LDA on r2SCAN+rVV10 geometries gives a free-standing (110) slab of polar orthorhombic (Pca21) HfO2 with 8 cation layers (polar along c, each face carrying 1 HCl per 36 Å² surface cell) (remark: not checked against measurements) a surface energy (mean of both faces, relative to the crystal and free HCl at 0 K) of 0.64 J/m², an energy relative to the bulk monoclinic (P21/c) phase and free HCl at 0 K of 232.0 meV per cation, an energy of the crystal that it was cut from relative to the bulk monoclinic (P21/c) phase of 48.6 meV per cation and an energy change from the bare film (per HCl taken up, negative if favorable) of -2.798 eV. LDA on r2SCAN+rVV10 geometries predicts that a free-standing (010) slab of polar orthorhombic (Pca21) ZrO2 with 6 cation layers (polar along c, each face carrying 1 NH3 per 27 Å² surface cell) (remark: not checked against measurements) has a surface energy (mean of both faces, relative to the crystal and free NH3 at 0 K) of 0.86 J/m², an energy relative to the bulk monoclinic (P21/c) phase and free NH3 at 0 K of 280.6 meV per cation, an energy of the crystal that it was cut from relative to the bulk monoclinic (P21/c) phase of 40.1 meV per cation and an energy change from the bare film (per NH3 taken up, negative if favorable) of -1.786 eV. LDA on r2SCAN+rVV10 geometries gives a free-standing (010) slab of polar orthorhombic (Pca21) Hf0.5Zr0.5O2 with 6 cation layers (polar axis c, Hf and Zr in alternate planes, in-plane lattice relaxed, with areas as cut, bare) (remark: not checked against measurements) a surface energy (mean of both faces) of 2.02 J/m², an energy relative to the bulk monoclinic (P21/c) phase of 601.3 meV per cation, an energy of the crystal that it was cut from relative to the bulk monoclinic (P21/c) phase of 43.3 meV per cation and a magnitude of the difference between its faces' vacuum levels of 0.00 eV.